| formula | symmetry | case | method | remark | result |
|---|---|---|---|---|---|
| TaMoS4 | P-6m2 | neutral Mo vacancy, under +1% of biaxial strain in the (0001) plane, 24-atom cell | optB88-vdW | doubtful | electronic DOS in a window of about ±0.4 eV centered on the Fermi energy 0.701 states/eV per atom |
| VNiSi | F$\bar{4}$3m | neutral $\mathrm{Ni_{V}}$, simulation box of 24 atoms | PBE | doubtful | electronic DOS in a window of about ±0.4 eV centered on the Fermi energy 0.874 states/eV per atom; spin polarization around the Fermi energy 31.52 % |
| ordered Ga$_{0.8}$Al$_{0.2}$As$_{0.4}$Sb$_{0.6}$ | R3m | neutral $\mathrm{V_{Sb}}$ (next to 1 Al and 3 Ga), simulation box of 30 atoms | PBEsol | - | electronic DOS in a window of about ±0.4 eV centered on the Fermi energy 0.165 states/eV per atom |
| CoCu$_{2}$Al$_{3}$ | P4/mmm | neutral $\mathrm{V_{Cu}}$, simulation box of 24 atoms | r2SCAN | - | electronic DOS in a window of about ±0.4 eV centered on the Fermi energy 0.205 states/eV per atom; spin polarization around the Fermi energy 18.92 %; total spin magnetic moment of the cell 2.693 μB; largest on-site spin moment 0.882 μB |